At the r2SCAN level, HfZr3 (Pmm2) shows a bare plasma frequency ω$_{pl}$ of 3.88 eV, a root mean square (RMS) electron velocity on the Fermi surface of 4.43 ×10⁵ m/s, a figure of merit ρ$_{0λ}$ of 15.5 ×10⁻¹⁶ Ω m², an ω$_p$,min of 3.84 eV, an ω$_p$,max of 3.90 eV and a ρ$_{0λ}$ along the best axis of 13.7 ×10⁻¹⁶ Ω m².
At the HSE06 level, In2 Pd8 S1 (P4/mmm) shows a calculated band gap in the presence of spin-orbit coupling of 0.00 eV.